Simulation summary

## gaseous Mo(CO)4(py), name: tetracarbonyl(pyridine)molybdenum
G0W0@ωB97X-D3(BJ)//ωB97X-D3(BJ) results
remark: not checked against measurements
BE of occupied level 25 (levels counted from the highest, degeneracies grouped): 30.2 eV
BE of occupied level 26 (levels counted from the highest, degeneracies grouped): 32.9 eV
BE of occupied level 27 (levels counted from the highest, degeneracies grouped): 33.9 eV

## BCl3 adsorbed on GaAs(110), with one OH on each top Ga and one H on each top As, coverage 0.74 per nm², intact
r2SCAN+rVV10 results
remark: not checked against measurements; the surface is metastable, as it has a lower form; at best metastable, as a reacted form is lower in r2SCAN+rVV10
adsorption energy E_ads (negative = exothermic): -1.77 eV

## amorphous In-Ga-Zn-O (In:Ga:Zn = 1:3:2), O atom (neighbours Ga at 1.91 Å (which has 5 O), Ga at 1.92 Å (4 O), Zn at 1.97 Å (4 O), Ga at 2.28 Å (5 O); 3.67 Å from the defect) at interstitial H (charge -1; as H on metal; nearest metals Ga at 1.8 Å, Zn at 1.8 Å, Zn at 2.8 Å, In at 2.9 Å and Ga at 3.1 Å)
r2SCAN results
remark: such values missed their lab check; a learned potential made the glass; usually not the lowest form at this charge; the sign means little, as η is near 1
¹⁷O NMR quadrupolar coupling parameter C_Q: 3.50 MHz
asymmetry parameter η of the electric field gradient tensor: 0.94

## bulk crystalline LaF3 (space group P-3c1), etch reaction LaF3(s) + 3 CF3COOH(g) → La(CF3COO)3(g) + 3 HF(g)
ωB97M-V//r2SCAN+rVV10 results
remark: only r2SCAN+rVV10 has a lab check's verdict
overall reaction energy, normalised to the number of atoms removed: 4.26 eV

## α-cristobalite SiO2(101) slab with single (Q3) silanols at a coverage of 4.9 nm⁻², C atom (in a molecule with no bond to the surface; bonded to 3 H and O; one of 3 alike) of intact adsorbed SiMe(OMe)3, coverage 0.61 per nm²
r2SCAN ΔSCF on r2SCAN+rVV10 geometries results
remark: not checked against measurements
core-level C 1s binding-energy shift (relative to C bonded to 3 H and O in gaseous SiMe(OMe)3): 0.36 eV
initial-state part of the C 1s shift (relative to C bonded to 3 H and O in gaseous SiMe(OMe)3): 1.11 eV
final-state (screening) part of the C 1s shift (relative to C bonded to 3 H and O in gaseous SiMe(OMe)3): -0.75 eV

## C-type yttrium oxide, Hf_Y-Ca_Y, in its lowest form at each charge
HSE06 results
remark: not checked against measurements
hydrostatic strain-induced shift in formation energy for charge state q = 0 at ΔV/V = -1.5%: -82 meV
hydrostatic strain-induced shift in formation energy for charge state q = 0 at ΔV/V = +1.5%: 77 meV
formation energy relative to the unstrained crystal at -2% biaxial strain in the (001) plane, most stable orientation, defect charge 0: -133 meV
formation energy relative to the unstrained crystal at +2% biaxial strain in the (001) plane, most stable orientation, defect charge 0: 89 meV
E_form(ε = -1%) − E_form(ε = 0), uniaxial σ ∥ [110], q = 0, lowest-energy orientation: -41 meV
E_form(ε = +1%) − E_form(ε = 0), uniaxial σ ∥ [110], q = 0, lowest-energy orientation: 1 meV

## amorphous gallium zinc oxide with an atomic Ga:Zn ratio of 1:5, Zn atom (bonded to 4 O; 2.52 Å from the defect) at an O vacancy holding two H (charge +2; as one H on metal and a hydroxyl; the missing O was bonded to 1 Ga and 3 Zn; nearest metals Ga at 1.8 Å, Zn at 1.9 Å, Zn at 2.5 Å, Ga at 3.2 Å and Zn at 3.2 Å)
r2SCAN results
remark: not checked against measurements; a learned potential made the glass; without the cell's charged background, about 0.2 eV higher per unit of positive charge; with the core hole its sign may differ
initial-state Zn 1s core-level shift (CLS) from the mean Zn binding energy in the defect-free film: 0.54 eV
initial-state zinc 1s core-electron binding energy minus that of the same atom without the defect: 0.27 eV

## reaction MoOCl3* + Zn* → MoOCl2* + ZnCl* on Mo(110) precovered with 14.3 Zn per nm², 1.12 nm² cell
harmonic transition-state theory on r2SCAN+rVV10//rev-vdW-DF2 results
remark: the same calculation in rev-vdW-DF2 missed its lab check on clean surfaces' barriers; a lower minimum lies just before the saddle; may be too fast, as any rise to the separated fragments isn't counted
lg(k_f/s⁻¹) at 200 °C, site-normalised, unit coverages: 13.0
lg(k_f/s⁻¹) at 300 °C, site-normalised, unit coverages: 13.1
lg(k_f/s⁻¹) at 400 °C, site-normalised, unit coverages: 13.1

## amorphous In-Ga-Zn oxide (In:Ga:Zn = 10:1:1), O atom (bonded to 3 In; 2.89 Å from the defect) at interstitial H (charge -1; as H on metal; nearest metals In at 1.8 Å, In at 2.6 Å, In at 2.9 Å, In at 3.0 Å and In at 3.1 Å)
LAK on r2SCAN geometries results
remark: such values missed their lab check; a learned potential made the glass; the structure isn't a minimum in HSE06; usually not the lowest form at this charge; the sign means little, as η is near 1
¹⁷O NMR quadrupolar coupling parameter C_Q: -5.09 MHz

## amorphous In-Ga-Zn-O (In:Ga:Zn = 3:2:1), O atom (bonded to 1 Ga and 2 Zn; to 1 Ga and 3 Zn without the defect; 2.61 Å from the defect) at interstitial H (charge -1; as H on metal; nearest metals Zn at 1.6 Å, In at 1.9 Å, In at 2.8 Å, Ga at 3.1 Å and In at 3.4 Å)
r2SCAN results
remark: such values missed their lab check; a learned potential made the glass; usually not the lowest form at this charge; includes a lasting rearrangement of the glass
¹⁷O NMR quadrupolar coupling parameter C_Q: 4.00 MHz
asymmetry parameter η of the electric field gradient tensor: 0.79

## hydroxylated w-ZnO(0001) with a bridging OH coverage of 5.6 nm⁻², F atom (bonded to Zn of the surface) of reacted ClF3 (split into ClF2 (on O and Zn) and F (on Zn)), coverage 0.92 per nm²
PBEsol ΔSCF on r2SCAN+rVV10 geometries results
remark: its lab check passed, but had no case like this; the slab has an unscreened polarization field; the slab's own field lowers the top's lines by roughly 0.2 eV against the substrate's; other products may be lower
binding energy E_b of the fluorine 1s level with respect to the vacuum level of the surface without adsorbates (calibrated to one measured line): 686.77 eV

## elementary step cyclo[CCCH2CH2CCHCH2CH]* + O* -> cyclo[CCCH2CH2CCCH2CH]* + OH* on the Ir(100) surface
harmonic transition-state theory on optB88-vdW//rev-vdW-DF2 results
remark: the same calculation in rev-vdW-DF2 missed its lab check on barriers
lg(k_f/s⁻¹) at 200 °C, site-normalised, unit coverages: 1.1
lg(k_f/s⁻¹) at 300 °C, site-normalised, unit coverages: 3.2
lg(k_f/s⁻¹) at 400 °C, site-normalised, unit coverages: 4.8
300 °C reverse rate constant per site at unit coverages, log10(k/s⁻¹): -1.3

## bromine-doped ZnTe (F-43m) with a dopant concentration of 5.6×10²⁰ atoms/cm³ (3.12% of the tellurium replaced), periodic array of neutral dopants, at the undoped r2SCAN+rVV10 lattice
r2SCAN results
remark: not checked against measurements
change in the Fermi level's height above the CBM on including SOC (rigid bands of the undoped host filled with as many electrons): -0.003 eV

## a 5-layer stack of InSe in AbbA BccB CaaC BccB CaaC stacking, sites lettered from the bottom, anions in capitals
LDA results
remark: not checked against measurements
lattice constant (fixed at the monolayer value): 3.951 angstrom
dipole potential step (upper vacuum relative to lower vacuum): -22.1 mV
out-of-plane 2D polarization (positive upward): -0.196 pC/m

## gas-phase dissociative electron attachment e⁻ + PH(NEtMe)2 → PH(NEtMe)⁻ + NEtMe
PBE0-D3(BJ)//ωB97X-D3(BJ) results
remark: not checked against measurements
thermochemical threshold at 0 K: 2.05 eV

## alpha-tellurium dioxide, Pt_Te
HSE06 results
zero-phonon line for electron capture in charge state -1: 2.58 eV
lattice relaxation energy for electron capture by the -1 charge state: 1.24 eV
average vibrational quantum for electron capture by a centre of charge -1: 55 meV
S (Huang–Rhys, lower bound) for e⁻ capture at q = -1: 22.6
classical NMP barrier (e⁻ capture, initial charge state -1): 0.36 eV
luminescence band maximum for radiative capture of an electron by the defect with charge -1: 1.34 eV